Simulation summary

PBEsol predicts that FeGeSi [Cmmm] (-3% equibiaxial strain in (001)) has a net moment of 0.33 μB per atom.
PBE predicts that CrNbO4 [Cmmm] (+0.75% strain applied along the [010] axis) has a net moment of 0.50 μB per atom.
Measurements on unstrained Fe3Co (phase not stated) find a saturation moment per atom of 2.5 μB (approximate peak value of Fe-Co alloys near this composition). PBE predicts that Fe3Co [Pmm2] (lattice fixed to that of Ru3Co) has a net moment of 2.40 μB per atom.
PBE predicts that VO2 [P42/mnm] (on the lattice of NbO2) has a net moment of 0.33 μB per atom.
HSE06 gives Ruddlesden–Popper Sr2FeO3F ((001)-plane biaxial strain: +1%, cell clamped out of plane) a net moment of 0.71 μB per atom.
WC predicts that CoNiAl2 [P2/m] (+1.5% equibiaxial strain in (010)) has a net moment of 0.20 μB per atom.
optB88-vdW gives Zr3VN [Cmcm] a net moment of 0.42 μB per atom.
r2SCAN predicts that Ba2ZrRuO6 [P4/mmm] (on the lattice of Sr2ZrRuO6) has a net moment of 0.21 μB per atom.
PBEsol predicts that Co3Sn2Se2 [R-3m] has a net moment of 0.12 μB per atom.
PBE gives CrCuTe2 [P4/mmm] a net moment of 0.89 μB per atom.
r2SCAN predicts that Li3V4FeO12 [C2] has a net moment of 0.15 μB per atom.
PBEsol gives CaTiCd4Sb4 [P2/m] (ε = +2.4% along [010], all other strain components zero) a net moment of 0.17 μB per atom.
PBE gives CuCd2Zn3O6 [P3m1] a net moment of 0.06 μB per atom.
LAK predicts that Hf3NbFe8 [P3m1] has a net moment of 1.29 μB per atom.
PBE predicts that Ir4CoAl3 [P3m1] has a net moment of 0.12 μB per atom.
r2SCAN predicts that Ni6WO12 [R-3] has a net moment of 0.32 μB per atom.
PBE+U predicts that Cs3Cu2FeF9 [P4/mmm] has a net moment of 0.40 μB per atom.
LDA gives LaVS4 [P2/m] (lattice fixed to that of LaVSe4) a net moment of 0.32 μB per atom.
LDA gives Fe2Pt3Pd3 [P4mm] (-2.25% equibiaxial strain in (001)) a net moment of 1.05 μB per atom.
PBE predicts that Mn2FeCo [P4mm] (+0.75% equibiaxial strain in (110)) has a net moment of 1.70 μB per atom.
LDA gives LaCeBr6 [P-6] (-1.5% strain applied along the [0001] axis) a net moment of 0.12 μB per atom.
PBE predicts that LiLaRu2O6 [P4/mmm] (at 10 GPa) (remark: doubtful) has a net moment of 0.08 μB per atom.
LAK predicts that BaSrRu2O6 [Fm-3m] (remark: doubtful: the cells may be in different spin or electronic states, so their differences needn't come from the stated change) has a net moment of 0.49 μB per atom.
PBE gives FeCoNi2B4 [Pmm2] (+1.5% shear strain between [100] and [010]) a net moment of 0.17 μB per atom.
HSE03 predicts that CdMnTe2 [P3m1] (lattice fixed to that of CdZnTe2) has a net moment of 1.25 μB per atom.
PBE+U predicts that Ba2MnAlF9 [P21] has a net moment of 0.39 μB per atom.
PBEsol predicts that Fe2CoNi [I-4m2] (-1.2% strain applied along the [110] axis) has a net moment of 1.80 μB per atom.
Experiment gives Co (Fm-3m) a saturation moment per atom of 1.7 μB (close-packed cubic). WC gives Co [Fm-3m] a net moment of 1.54 μB per atom.
PBEsol predicts that MnCoSi [F-43m] has a net moment of 1.02 μB per atom.
HSE06 predicts that a sheet of SbVSe4 (remark: not the ground state) has a net moment of 0.24 μB per atom.
Measurements on unstrained Fe0.8Ni0.2 (alloy) find a saturation moment per atom of 2.22 μB. PBEsol predicts that Fe4Ni [Fmmm] ((001)-plane biaxial strain: +2%, cell clamped out of plane) has a net moment of 2.01 μB per atom.
HSEsol gives a sheet of NdLaI4 a net moment of 0.74 μB per atom.